First-principles data

PW6B95-D3(BJ)//ωB97X-D3(BJ) run on gas-phase formation of MoOClI₃ and HCl from MoOCl₂I₂ and HI by protonolysis (remark: the same calculation in ωB97M-V missed its lab check on activation energies) finished: enthalpy barrier at 298 K with respect to the free reactants on the singlet potential energy surface = 26.6 kJ/mol
ωB97M-V//ωB97X-D3(BJ) run on gas-phase abstraction by O from Ir(N,N'-dimethylacetamidinate)(CO)₂, giving Ir(CH₃NC(CH₂)NCH₃)(CO)₂ + OH, Me-amd: N,N'-dimethylacetamidinate (remark: this method missed its lab check on activation energies) finished: activation enthalpy at 298 K relative to the separated reactants on the triplet surface = -24.4 kJ/mol